bare rutile TiO<sub>2</sub>(110), ordered monolayer of the thiol C11H24S (R-SH → RS* + H*, R = undecyl, H* on a surface anion), 2.61 molecules per nm², 1 per cell by optB88-vdW on rev-vdW-DF2 geometries (remark: not checked against measurements; sensitive to the slab's thickness) → ΔE<sub>rxn</sub> per molecule (vs uncoated surface + gas, negative if favourable) -2.11 eV
bare monoclinic ZrO<sub>2</sub>(001) substrate, ordered monolayer of the alcohol C12H26O (R-OH → RO* + H*, R = dodecyl, H* on a surface anion), 3.73 molecules per nm², 1 per cell by r²SCAN+rVV10 on rev-vdW-DF2 geometries (remark: not checked against measurements; the surface may rebuild to a lower form) → ΔE<sub>rxn</sub> per molecule (vs uncoated surface + gas, negative if favourable) -3.11 eV
unmodified copper (110), ordered monolayer of the carboxylic acid C5H10O2 (R-COOH → RCOO* + ½ H2, R = butyl), 3.72 molecules per nm², 1 per cell by rev-vdW-DF2 (remark: not checked against measurements; a thicker slab binds a little more weakly) → ΔE<sub>rxn</sub> per molecule (vs uncoated surface + gas, negative if favourable) -1.40 eV, energy change per unit area on reaction of the gas with the uncoated surface (negative if energy is released) -5.2 eV/nm²
unmodified cobalt (0001), ordered monolayer of the sulfonic acid C10H5F17O3S (R-SO3H → RSO3* + ½ H2, R = 1H,1H,2H,2H-perfluorodecyl), 3.81 molecules per nm², 2 per cell by r²SCAN+rVV10 on rev-vdW-DF2 geometries (remark: not checked against measurements) → ΔE<sub>rxn</sub> per molecule (vs uncoated surface + gas, negative if favourable) -2.46 eV, surface work function prior to functionalisation 5.12 eV
bare hexagonal La<sub>2</sub>O<sub>3</sub>(0001), ordered monolayer of the carboxylic acid C11H5F17O2 (R-COOH → RCOO* + H*, R = 1H,1H,2H,2H-perfluorodecyl, H* on a surface anion), 3.74 molecules per nm², 2 per cell by r²SCAN+rVV10 on rev-vdW-DF2 geometries (remark: not checked against measurements; includes a rearrangement of the surface) → ΔE<sub>rxn</sub> per molecule (vs uncoated surface + gas, negative if favourable) -2.97 eV
bare GaN(10-10), ordered monolayer of the alcohol C10H5F17O (R-OH → RO* + H*, R = 1H,1H,2H,2H-perfluorodecyl, H* on a surface anion), 2.03 molecules per nm², 1 per cell by BEEF-vdW on rev-vdW-DF2 geometries (remark: not checked against measurements) → ΔE<sub>rxn</sub> per molecule (vs uncoated surface + gas, negative if favourable) -3.01 eV
adsorbate-free ZrN(100), ordered monolayer of the carboxylic acid C11H5F17O2 (R-COOH → RCOO* + ½ H2, R = 1H,1H,2H,2H-perfluorodecyl), 3.18 molecules per nm², 2 per cell by r²SCAN+rVV10 on rev-vdW-DF2 geometries (remark: not checked against measurements) → ΔE<sub>rxn</sub> per molecule (vs uncoated surface + gas, negative if favourable) -3.92 eV, surface work function prior to functionalisation 2.28 eV
unmodified platinum (111), ordered monolayer of the phosphonic acid C7H9O3P (R-PO(OH)2 → RPO3H* + ½ H2, R = benzyl), 4.28 molecules per nm², 2 per cell by optB88-vdW on rev-vdW-DF2 geometries (remark: not checked against measurements) → ΔE<sub>rxn</sub> per molecule (vs uncoated surface + gas, negative if favourable) -1.34 eV
unmodified molybdenum (110), ordered monolayer of the phosphonic acid C6H2F5O3P (R-PO(OH)2 → RPO3H* + ½ H2, R = pentafluorophenyl), 2.86 molecules per nm², 1 per cell by BEEF-vdW on rev-vdW-DF2 geometries (remark: not checked against measurements) → ΔE<sub>rxn</sub> per molecule (vs uncoated surface + gas, negative if favourable) -2.51 eV, surface work function prior to functionalisation 4.79 eV